Compound; Symmetry; Case; Functional; Lowest zone-centre optic mode frequency (negative when imaginary) [cm⁻¹]
δ-AuSn; -; -; DFT-r2SCAN; 49.19
Zr3TiN4; P4/mmm; -0.75% biaxial strain in the (001) plane; PET-MAD-S 1.6 (machine-learned potential); 121.5